DFT results

SnS (100) surface (space group P213, no. 198) / r²SCAN+rVV10 / surface energy per unit area: 0.41 J/m^2
Rb2SnTe4 (011) surface (space group P21/c, no. 14) / r²SCAN+rVV10 / surface energy per unit area: 0.16 J/m^2